Calculated properties

crystal, space group, method, C44 [GPa], ν (Hill average), longitudinal wave speed cL in a polycrystal [km s⁻¹], transverse elastic wave velocity in the polycrystal [km s⁻¹], ΘD (elastic) [K], expt.
intermetallic UIr3, Pm-3m, DFT (PBEsol), 146.1, 0.302, 4.777, 2.545, 335.9, "Debye temperature 293 K (AuCu3 type, polycrystal, calorimetric, low-temperature specific heat)"